DFT results

When Ir on AlAs(001) is calculated with r²SCAN with HSE06 band edges (remark: this method failed a lab check: a barrier's change between two contacts on one III–V crystal; this method failed a lab check: a barrier's change between two nitrides or other such compounds on Si or Ge), the n-type barrier height is 0.94 eV and the p-type barrier height is 1.05 eV.
When Ti0.8Mg0.2O1.8 in contact with 4H-SiC is calculated with r²SCAN with hybrid band edges (remark: a learned potential made the glass), the valence-band offset (4H-SiC minus Ti0.8Mg0.2O1.8) is 2.167 eV.
We ran r²SCAN+rVV10 on a CoAl(110) coating on W-terminated CuAl2-structured W2B(001) and found that its work of separation W_sep is 5.05 J/m^2, its effective work of adhesion min(W_sep, 2γ_metal) is 5.05 J/m^2, its θ_c is 27 degrees and its vertical distance across the interface is 2.18 angstrom.
When CoSi2(111)/SnO(001) is calculated with r²SCAN+rVV10 with HSE06 band edges (remark: this method failed a lab check: a barrier's change between two metals on one substrate), the n-type barrier height is -0.22 eV and the p-type barrier height is 0.46 eV.